a heterobilayer of PtSSe over GaS, AbbA CbA stacked, with the PtSSe layer's S, Pt and Se planes in that order going up (sites lettered from the bottom, anions in capitals, strained to a common lattice) was studied in rev-vdW-DF2 (remark: not checked against measurements), where its electrostatic potential step (vacuum above minus below) equals 463.7 mV, its interlayer shear mode of rigid layers equals 20.7 cm-1 and its interlayer breathing mode of rigid layers equals 27.1 cm-1.
a bilayer of GaSe-type Ga2SSe (S-Ga-Ga-Se from the bottom) in AbbA CaaC stacking (sites lettered from the bottom, anions in capitals) was studied in rev-vdW-DF2 (remark: not checked against measurements), where its electrostatic potential step (vacuum above minus below) equals 509.3 mV, its interlayer shear mode of rigid layers equals 13.8 cm-1 and its interlayer breathing mode of rigid layers equals 26.9 cm-1.
Within r2SCAN+rVV10, a bilayer of PtSSe (S-Pt-Se from the bottom) in AbC AbC stacking (sites lettered from the bottom, anions in capitals) (remark: not checked against measurements) is found to have an electrostatic potential step (vacuum above minus below) of 1209.7 mV and an electron transfer from the lower layer to the upper of 8.23 ×10¹² cm⁻².
the ZrSSe-on-ZrS2 bilayer with the ZrSSe layer ordered S-Zr-Se upward, in the intermediate stacking midway between AbC AbC and AbC BcA (sites lettered from the bottom, anions in capitals, strained to a common lattice) was studied in HSE06-D3(BJ) on r2SCAN+rVV10 geometries (remark: not checked against measurements), where its electrostatic potential step (vacuum above minus below) equals -44.3 mV.
Within rev-vdW-DF2, a bilayer of GaSe-type GaInS2 (S-In-Ga-S from the bottom) on HfSe2 in AbC BaaB stacking (sites lettered from the bottom, anions in capitals, strained to a common lattice) (remark: not checked against measurements) is found to have an electrostatic potential step (vacuum above minus below) of 243.7 mV, an interlayer shear mode of rigid layers of 11.7 cm-1 and an interlayer breathing mode of rigid layers of 27.3 cm-1.
a parallel bilayer of CdI2-type ZnBr2 on ZrS2 in AbC AbC stacking (sites lettered from the bottom, anions in capitals, strained to a common lattice) was studied in optB86b-vdW (remark: not checked against measurements), where its electrostatic potential step (vacuum above minus below) equals 96.9 mV, its interlayer shear mode of rigid layers equals 16.8 cm-1 and its interlayer breathing mode of rigid layers equals 34.3 cm-1.
SnSSe (S-Sn-Se from the top) on SnSe2 in the AbC AbC stacking (sites lettered from the bottom, anions in capitals, strained to a common lattice) was studied in rev-vdW-DF2 (remark: not checked against measurements), where its electrostatic potential step (vacuum above minus below) equals -333.8 mV, its interlayer shear mode of rigid layers equals 18.9 cm-1 and its interlayer breathing mode of rigid layers equals 27.6 cm-1.
Within rev-vdW-DF2, a bilayer of GaSe-type Ga2SSe (Se-Ga-Ga-S from the bottom) on ZrS2 in AbC BccB stacking (sites lettered from the bottom, anions in capitals, strained to a common lattice) (remark: not checked against measurements) is found to have an electrostatic potential step (vacuum above minus below) of -180.0 mV, an interlayer shear mode of rigid layers of 13.0 cm-1 and an interlayer breathing mode of rigid layers of 33.2 cm-1.
Within rev-vdW-DF2, the HfSSe-on-HfSe2 bilayer with the HfSSe layer ordered S-Hf-Se upward, in the intermediate stacking midway between AbC AcB and AbC BaC (sites lettered from the bottom, anions in capitals, strained to a common lattice) (remark: not checked against measurements) is found to have an electrostatic potential step (vacuum above minus below) of -24.7 mV.
a bilayer of PtSSe (Se-Pt-S from the bottom) on SnS2 in AbC BaC stacking (sites lettered from the bottom, anions in capitals, strained to a common lattice) was studied in optB86b-vdW (remark: not checked against measurements), where its electrostatic potential step (vacuum above minus below) equals -837.2 mV, its interlayer shear mode of rigid layers equals 15.8 cm-1 and its interlayer breathing mode of rigid layers equals 27.2 cm-1.
Within rev-vdW-DF2, CdCl2 on HfSe2, parallel, at the midpoint between AbC AbC and AbC BcA stacking (sites lettered from the bottom, anions in capitals, strained to a common lattice) (remark: not checked against measurements) is found to have an electrostatic potential step (vacuum above minus below) of 46.2 mV.